When MgIn₄SnS₈ in R3m, no. 160 is calculated with r²SCAN, the highest phonon frequency ω_max is 348 cm^-1, the mean vibrational frequency is 180 cm^-1, the Debye temperature θ_D from the average phonon frequency is 345 K, the max. phononic bandgap width is 19 cm^-1, the E_ZPE is 33.4 meV per atom and the gravimetric heat capacity at constant volume (298 K) is 0.377 J g⁻¹ K⁻¹.
We ran r²SCAN on BiTa₇O₁₉ in P6̄c2, no. 188 and found that its highest phonon frequency ω_max is 992 cm^-1, its mean vibrational frequency is 369 cm^-1, its Debye temperature θ_D from the average phonon frequency is 708 K, its max. phononic bandgap width is 24 cm^-1, its E_ZPE is 68.7 meV per atom and its gravimetric heat capacity at constant volume (298 K) is 0.285 J g⁻¹ K⁻¹.
When MgSb₂Se₄ in C2/m, no. 12 is calculated with r²SCAN+rVV10, the highest phonon frequency ω_max is 279 cm^-1, the highest zone-center longitudinal optical phonon frequency is 278 cm^-1, the mean vibrational frequency is 134 cm^-1, the Debye temperature θ_D from the average phonon frequency is 257 K, the max. phononic bandgap width is 0 cm^-1 and the E_ZPE is 24.9 meV per atom.
We ran r²SCAN+U on GaMoO₄ in I4₁md, no. 109 and found that its highest phonon frequency ω_max is 843 cm^-1, its mean vibrational frequency is 394 cm^-1, its Debye temperature θ_D from the average phonon frequency is 755 K, its max. phononic bandgap width is 0 cm^-1, its E_ZPE is 73.2 meV per atom and its gravimetric heat capacity at constant volume (298 K) is 0.478 J g⁻¹ K⁻¹.